Computed values

Sn at the Mo(110)/TiN(111) coincidence interface with Ti-terminated TiN, one solute atom per 0.98 nm², matched at 14:13 surface cells, rotated by 0.8°, TiN strained by 0.2% and -2.7% | r2SCAN meta-GGA (remark: not checked against measurements; an idealized interface, with no sites tried inside the TiN) | ΔE_seg (free surface) for a solute moving from a bulk Mo substitutional site onto the Mo fracture surface, negative if bound -2.39 eV